Simulation summary

When B2 TiRu [Pm-3m] (r2SCAN structure) is calculated with LAK, the specific Sharvin conductance, (001) plane is 0.423 ×10¹⁵ S/m², the specific Sharvin conductance, (110) plane is 0.417 ×10¹⁵ S/m² and the specific Sharvin conductance, (111) plane is 0.421 ×10¹⁵ S/m². When tetragonal Hf4CuP [P4/mcc, tetragonal] (crystal structure from r2SCAN) is calculated with DFT-HSE06, the specific Sharvin conductance, (001) plane is 0.480 ×10¹⁵ S/m², the specific Sharvin conductance, (100) plane is 0.365 ×10¹⁵ S/m², the specific Sharvin conductance, (110) plane is 0.381 ×10¹⁵ S/m², the specific Sharvin conductance, (101) plane is 0.459 ×10¹⁵ S/m² and the specific Sharvin conductance, (111) plane is 0.452 ×10¹⁵ S/m². We ran DFT-r2SCAN on body-centered cubic Mg (remark: not checked against measurements; the lattice has imaginary phonons at 295 K in one or more functionals) and found that its specific Sharvin conductance, (001) plane is 0.801 ×10¹⁵ S/m², its specific Sharvin conductance, (110) plane is 0.822 ×10¹⁵ S/m², its specific Sharvin conductance, (111) plane is 0.832 ×10¹⁵ S/m² and its ballistic conductance per area, mean over all planes is 0.825 ×10¹⁵ S/m². We ran DFT-HSE06 on MgCu4In [F-43m] (remark: not checked against measurements) and found that its specific Sharvin conductance, (001) plane is 0.923 ×10¹⁵ S/m², its specific Sharvin conductance, (110) plane is 0.964 ×10¹⁵ S/m², its specific Sharvin conductance, (111) plane is 0.930 ×10¹⁵ S/m² and its ballistic conductance per area, mean over all planes is 0.945 ×10¹⁵ S/m².